r²SCAN+rVV10 with HSE06 band edges predicts that Li on Zn's site in AgCuZnSnTe4 [I-4] (in the growth that favours it most) has a charge-state 0 formation energy (E_F at the VB maximum) of 0.31 eV and a charge-state -1 formation energy (E_F at the VB maximum) of 0.37 eV.